Calculated properties

## CaMnO₂ [R-3m, rhombohedral]
r2SCAN+rVV10 results
remark: not the ground state
net spin moment: 1.25 μ_B/atom

## sarcopside-type Ni₃P₂O₈ [P2₁/c, monoclinic]
LAK results
net spin moment: 0.46 μ_B/atom

## Ti₄CrC₅ [R-3m, rhombohedral]
PBE results
remark: doubtful
net spin moment: 0.03 μ_B/atom

## Rb₂Mn₂O₃F₂ [C2/m, monoclinic]
PBE+U results
net spin moment: 0.89 μ_B/atom

## TaTi₂MoCN₃ [P3m1, trigonal]
PBEsol results
net spin moment: 0.14 μ_B/atom

## VPbAs₂Cl₂ [P2/m, monoclinic], at 0.5 GPa
rVV10 results
net spin moment: 0.16 μ_B/atom

## Mn₅FeSn₂ [Amm2, orthorhombic]
PBE results
net spin moment: 1.29 μ_B/atom

## NbFeB [P-62m]
vdW-DF-cx results
remark: doubtful
net spin moment: 0.03 μ_B/atom

## V₃WO₈ [Cmmm, orthorhombic]
LAK results
net spin moment: 0.42 μ_B/atom

## PtNi₅ [Cmmm, orthorhombic], spins ferromagnetic
PBE results
net spin moment: 0.63 μ_B/atom

## MnCoNi2B2 [Fmm2]
PBEsol results
net spin moment: 0.40 μ_B/atom

## vanadium dioxide [P4₂/mnm, tetragonal], on the lattice of SnO2
LDA results
net spin moment: 0.33 μ_B/atom

## LiMnNbO₄ [P4₃22, tetragonal]
r²SCAN results
net spin moment: 0.00 μ_B/atom

## ordered Co₂Si₀.₂₅Ge₀.₇₅ [P-6m2, hexagonal]
optB88-vdW results
net spin moment: 0.00 μ_B/atom

## VMoS₂Se₂ [P-6m2, hexagonal]
r2SCAN+rVV10 results
net spin moment: 0.17 μ_B/atom

## MnPdNi2 [Pmmm]
PBEsol results
net spin moment: 0.00 μ_B/atom

## Na3CrF6 [P21/c]
r²SCAN results
net spin moment: 0.30 μ_B/atom

## Sr₃Mn₂MoO₉ [P6₃/mmc, hexagonal]
PBE+U results
net spin moment: 0.53 μ_B/atom

## Ba2VNbO6 [P4/mmm], +1.5% uniaxial strain along [001], other dimensions held
MS2 results
net spin moment: 0.18 μ_B/atom

## pyrophanite (MnTiO3) [R-3]
AM05 results
net spin moment: 0.00 μ_B/atom

## TiNb2MoCo8 [P-4m2], -1% biaxial strain in the (100) plane
r²SCAN results
remark: doubtful
net spin moment: 1.07 μ_B/atom

## SrFeCO₂ [P4/mmm, tetragonal], -4.5% uniaxial strain along [001]
PBEsol results
net spin moment: 0.33 μ_B/atom

## CrWFe2Ga4Ge4 [I-42m]
LDA results
net spin moment: 0.37 μ_B/atom

## VCl3, sheet, +2.4% biaxial strain in its plane
LDA results
net spin moment: 0.50 μ_B/atom